Calculated properties

Q: What does r2SCAN+rVV10 on rescaled PBEsol geometries give for the solute element Ru at the (111)-oriented free surface of cubic Cu (space group Fm3̄m, #225) (surface: vicinal (332) (unreconstructed), step: B (close-packed, triangular microfacet), terrace width: 11.7 Å, line density: 1 Ru/7.6 Å of step, site: substitutional Ru_Cu (top layer, step foot)) (remark: relaxed with another moment than this method's)?
A: The magnetic moment of Ru is 0.0 μB.

Q: What does DFT (r2SCAN) give for interstitial Ru in hexagonal V₂AlC (space group P6₃/mmc, #194)?
A: The magnetic moment of Ru is 0.0 μB, the relaxation volume is 16.4 Å³, the shortest Ru-Al distance is 2.22 Å and the shortest Ru-V distance is 2.46 Å.

Task: estimate the PBEsol on r2SCAN geometries result for Ru on the O site in tetragonal IrO₂ (space group P4₂/mnm, #136).
Answer: magnetic moment of Ru 0.0 μB